Simulation summary

With r²SCAN+rVV10, we obtain for a substrate-free (01-11) slab of 6 cation planes cut from hexagonal La2O3 (space group P-3m1) (2×1, each face 3 × (O → 2 F) per 55 Å² cell, cell for indices 3.9 × 3.9 × 6.1 Å) (remark: not checked against measurements) an ECN of cation layer 1 from each surface, averaged over the two sides of 6.3, an ECN of cation layer 2 from each surface, averaged over the two sides of 6.4 and an ECN of cation layer 3 from each surface, averaged over the two sides of 6.0.